- C3Mo2NbW3 (P3m1, no. 156), vanadium on the Nb site, on 1 of 4 sublattice sites: PBEsol D(E) averaged from about 0.4 eV below to about 0.4 eV above EF 0.443 states/eV per atom
- Ni3In (Pm-3m): PBEsol D(E) averaged from about 0.4 eV below to about 0.4 eV above EF 1.142 states/eV per atom, DOS spin polarization near EF -27.87 %, maximum spin magnetic moment on a single atom 0.247 Bohr magnetons
- Co3Ga4 (R-3m, no. 166), Fe on the Co site (FeCo) (11-fold site), on 1 of 12 sublattice sites: PBEsol D(E) averaged from about 0.4 eV below to about 0.4 eV above EF 0.753 states/eV per atom, DOS spin polarization near EF -9.57 %, total spin moment per cell 1.544 Bohr magnetons, maximum spin magnetic moment on a single atom 1.053 Bohr magnetons
- Al2CuFeIr2Ti2 (P-4m2, no. 115): TM D(E) averaged from about 0.4 eV below to about 0.4 eV above EF 0.459 states/eV per atom
- LaPt2Zn2 (I4/mmm): MS-PBEl D(E) averaged from about 0.4 eV below to about 0.4 eV above EF 0.443 states/eV per atom
- Co3V2 (P2_1/m, no. 11): PBEsol D(E) averaged from about 0.4 eV below to about 0.4 eV above EF 1.262 states/eV per atom
- AuIn2Ni2 (P4/mbm, no. 127): r2SCAN D(E) averaged from about 0.4 eV below to about 0.4 eV above EF 0.490 states/eV per atom
- CaGe2Rh (C2/m, no. 12), neutral Ge-site vacancy (VGe) (site 3 of 3), 32 atoms/cell: r2SCAN D(E) averaged from about 0.4 eV below to about 0.4 eV above EF 0.473 states/eV per atom
- Ir3Pt (C2/m, no. 12), Pd on the Pt site (PdPt), on 1 of 9 sublattice sites: r2SCAN D(E) averaged from about 0.4 eV below to about 0.4 eV above EF 1.042 states/eV per atom
- HfIrRhSn (I-4m2, no. 119): PBEsol (remark: doubtful) D(E) averaged from about 0.4 eV below to about 0.4 eV above EF 0.430 states/eV per atom
- Ti4CrCN4 (R3m), neutral C interstitial, 40-atom cell: PBEsol D(E) averaged from about 0.4 eV below to about 0.4 eV above EF 0.408 states/eV per atom, DOS spin polarization near EF 5.85 %, maximum spin magnetic moment on a single atom 1.925 Bohr magnetons
- MgY3Sc3Se8 (R-3m), neutral Se vacancy (6-fold site), 30-atom cell: HSE06 D(E) averaged from about 0.4 eV below to about 0.4 eV above EF 0.272 states/eV per atom